First-principles data

formula & case & functional & remark & flat-lying to heaped or upright conversion energy [eV] \\
\hline
a 5-atom Mg cluster on bare TiN(100) & unreacted with the surface & DFT (PBEsol) & the same calculation in r2SCAN+rVV10 missed its lab check; a larger cell may hold a lower, longer shape; the flat form may be barely stable, or a saddle & 0.35 \\
a 6-atom Sb cluster on bare Si(100), with buckled dimers (p(2×2)) & unreacted with the surface & DFT (PBEsol) & the same calculation in r2SCAN+rVV10 missed its lab check & 0.64 \\
Re_2 cluster supported on a WS2 monolayer & not reacted with the substrate & DFT (PBEsol) & the same calculation in r2SCAN+rVV10 missed its lab check; rests on an intact structure that is metastable against reacting with the surface & -0.71 \\
Zn_n (n = 5) on bare rutile-phase TiO2(110) & not reacted with the substrate & rev-vdW-DF2 & the same calculation in r2SCAN+rVV10 missed its lab check; depends on the slab's thickness; the flat form isn't level & 0.01 \\
a 5-atom Co cluster on bare IrO2(110) & unreacted with the surface & RPBE & the same calculation in r2SCAN+rVV10 missed its lab check; may include a change of the surface itself; the thin slab distorts & -0.63 \\
Pd_5/(2×1)-O/W(110) (θ_O = 0.5 ML, O at 3-fold hollow sites) & not reacted with the substrate & DFT (PBEsol) & the same calculation in r2SCAN+rVV10 missed its lab check; a larger cell may hold a lower, longer shape; rests on an intact structure that is metastable against reacting with the surface; the flat form isn't level & 0.74 \\
Zn_2 cluster supported on a MoTe2 monolayer & not reacted with the substrate & HSE06+D3(BJ)//r2SCAN+rVV10 & the same calculation in r2SCAN+rVV10 missed its lab check & 0.29 \\
Zn_4 on the (101) face of α-cristobalite SiO2, single silanol number 4.9 OH/nm² & not reacted with the substrate & DFT (PBEsol) & the same calculation in r2SCAN+rVV10 missed its lab check; the flat form isn't level & -0.76 \\
In_4 cluster on the clean GaAs(110) surface & not reacted with the substrate & rev-vdW-DF2 & the same calculation in r2SCAN+rVV10 missed its lab check; the flat form isn't level & 0.90 \\
a 5-atom Ru cluster on bare GaN(10-10) & unreacted with the surface & rev-vdW-DF2 & the same calculation in r2SCAN+rVV10 missed its lab check; a larger cell may hold a lower, longer shape & 0.80 \\
a 4-atom Ti cluster on bare CoSi2(111), ending in a Si-Co-Si trilayer & unreacted with the surface & RPBE & the same calculation in r2SCAN+rVV10 missed its lab check; the flat form isn't level & 3.95 \\
2-atom Sn cluster on β-Si3N4(10-10) with 4.5 NH2 and 4.5 NH per nm² & not reacted with the substrate & DFT (PBEsol) & the same calculation in r2SCAN+rVV10 missed its lab check; may include a change of the surface itself & 0.72 \\